Q: What does r²SCAN on r²SCAN+rVV10 geometries give for an N atom (bonded to 2 C and Zr; one of 2 alike) of intact adsorbed Zr(NMe2)4 on bare monoclinic HfO2(-111) (coverage 0.76 per nm²)?
A: The ground-state partial charge on N from Bader analysis is -1.28 e, the final-state partial charge on N from Bader analysis, including the charge of the core hole is -1.20 e, the Bader electrons gained by the adsorbate upon core-hole creation (overestimates the charge transfer) is 0.18 and the CLS_max − CLS_min for N 1s over like atoms (initial state) is 0.27 eV.

Task: estimate the r²SCAN on r²SCAN+rVV10 geometries result for an N atom (bonded to 2 C and Hf; one of 2 alike) of intact adsorbed Hf(NMe2)4 on hydroxyl-covered monoclinic ZrO2(-111) with a bridging OH density of 4.5 × 10¹⁴ cm⁻² (adsorbate coverage of 0.75 per nm²) (remark: a bond of the surface opens).
Answer: ground-state partial charge on N from Bader analysis -1.28 e, final-state partial charge on N from Bader analysis, including the charge of the core hole -1.20 e, Bader electrons gained by the adsorbate upon core-hole creation (overestimates the charge transfer) 0.20 and CLS_max − CLS_min for N 1s over like atoms (initial state) 0.29 eV

Task: estimate the r²SCAN on r²SCAN+rVV10 geometries result for an N atom (in C8H25N4Ti; bonded to 2 C and Ti; one of 3 alike) of reacted Ti(NMe2)4 (turned into C8H25N4Ti (with H from the slab, on O)) on β-Si3N4(0001) with 6.0 OH and 6.0 NH per nm² (coverage 0.67 per nm²) (remark: the surface is metastable, as it has a lower form; other products may be lower).
Answer: ground-state partial charge on N from Bader analysis -1.23 e, final-state partial charge on N from Bader analysis, including the charge of the core hole -1.18 e, Bader electrons gained by the adsorbate upon core-hole creation (overestimates the charge transfer) 0.09 and CLS_max − CLS_min for N 1s over like atoms (initial state) 0.35 eV

Q: What does r²SCAN on r²SCAN+rVV10 geometries give for an N atom (in C4H13N2Si; bonded to 2 C and Si; accepting an H bond from N; one of 2 alike) of the adsorbed product of the step N-H* + SiH(NMe2)3 → N-SiH(NMe2)2* + HNMe2 on AlN(10-10) with one NH2 on each surface Al atom and one H on each surface N atom (adsorbate coverage of 1.08 per nm²) (remark: the product may have lower forms)?
A: The ground-state partial charge on N from Bader analysis is -1.57 e, the final-state partial charge on N from Bader analysis, including the charge of the core hole is -1.35 e, the Bader electrons gained by the adsorbate upon core-hole creation (overestimates the charge transfer) is 0.12 and the CLS_max − CLS_min for N 1s over like atoms (initial state) is 0.06 eV.

Task: estimate the r²SCAN on r²SCAN+rVV10 geometries result for a surface N atom (bonded to 3 Ga, and to Si of the adsorbate; 0.1 Å above the adsorbate-free surface's top heavy atom; one of 2 alike) beside reacted Si2Cl6 (split into Cl4Si2 (on Ga and N) and 2 × Cl (on Ga)) on clean GaN(10-10) surface (adsorbate coverage of 1.01 per nm²) (remark: other products may be lower).
Answer: ground-state partial charge on N from Bader analysis -1.86 e and final-state partial charge on N from Bader analysis, including the charge of the core hole -1.50 e

Q: What does r²SCAN on r²SCAN+rVV10 geometries give for an N atom (in C2H6N; bonded to 2 C, and to Ga of the surface) of reacted SiH(NMe2)3 (split into C4H12N2Si (on Ga and O), H (on Ga) and C2H6N (on Ga)) on clean β-Ga2O3(010) slab (adsorbate coverage of 0.73 per nm²) (remark: the surface is metastable, as it has a lower form; other products may be lower)?
A: The ground-state partial charge on N from Bader analysis is -1.30 e, the final-state partial charge on N from Bader analysis, including the charge of the core hole is -1.20 e and the Bader electrons gained by the adsorbate upon core-hole creation (overestimates the charge transfer) is 0.35.

Task: estimate the r²SCAN on r²SCAN+rVV10 geometries result for an N atom (bonded to 2 C and Hf) of intact adsorbed Hf(NEt2)4 on Ru(0001) (clean surface) (adsorbate coverage of 0.63 per nm²).
Answer: ground-state partial charge on N from Bader analysis -1.27 e

Q: What does r²SCAN on r²SCAN+rVV10 geometries give for an N atom (bonded to 2 C, and to Ti of the surface) of intact adsorbed imidazole on surface-hydroxylated anatase TiO2(001) (4.7 OH_t/nm²) (adsorbate coverage of 0.78 per nm²) (remark: the real surface's full reconstruction is left out)?
A: The ground-state partial charge on N from Bader analysis is -1.33 e, the final-state partial charge on N from Bader analysis, including the charge of the core hole is -1.19 e and the Bader electrons gained by the adsorbate upon core-hole creation (overestimates the charge transfer) is 0.17.

Task: estimate the r²SCAN result for an N atom (bonded to 5 Ta at 2.18 to 2.29 Å; 3.2 Å from the defect's centre; in the electrode's outer plane) at N on O's site (2.1 Å into the amorphous HfO2 from the electrode's outer plane) in a stack of TaN(001)–amorphous HfO2–TaN(001) junction with O added at an areal density of 4.8 nm⁻² (remark: one small model of the interface; the stack has a lower, rebuilt form; includes a wider rearrangement of the stack).
Answer: Bader partial charge q of nitrogen (ground state) -1.78 e

Task: estimate the r²SCAN on r²SCAN+rVV10 geometries result for an N atom (bonded to 2 C and Zr, and to Cu of the surface; one of 3 alike) of intact adsorbed ZrCp(NMe2)3 on Cu(111) (clean surface) (adsorbate coverage of 0.67 per nm²).
Answer: ground-state partial charge on N from Bader analysis -1.25 e, final-state partial charge on N from Bader analysis, including the charge of the core hole -1.20 e and Bader electrons gained by the adsorbate upon core-hole creation (overestimates the charge transfer) 0.56

Q: What does r²SCAN on r²SCAN+rVV10 geometries give for an N atom (in a molecule with no bond to the surface; bonded to 3 C; one of 2 alike) of intact adsorbed 1,3-dimethylimidazol-2-ylidene on (2×1)-reconstructed Si(100) surface with one Si–OH and one Si–H per dimer, all Si–OH on the same side of the row (adsorbate coverage of 0.85 per nm²) (remark: the surface is metastable, as it has a lower form; at best metastable, as a reacted form is lower; less sure, as electrons probably drifted into a level that the hole pulls down)?
A: The final-state partial charge on N from Bader analysis, including the charge of the core hole is -1.22 e and the Bader electrons gained by the adsorbate upon core-hole creation (overestimates the charge transfer) is 0.16.

Q: What does r²SCAN on r²SCAN+rVV10 geometries give for a surface N atom (bonded to 3 Ti, and to Al of the adsorbate; level with the adsorbate-free surface's top heavy atom) beside the adsorbed product of the step N-H* + AlCl3 → N-AlCl2* + HCl on NH-terminated TiN(111) (1 ML of NH on the sites of the next N layer) (adsorbate coverage of 1.08 per nm²) (remark: an idealized termination; the product may have lower forms)?
A: The ground-state partial charge on N from Bader analysis is -1.75 e and the final-state partial charge on N from Bader analysis, including the charge of the core hole is -1.47 e.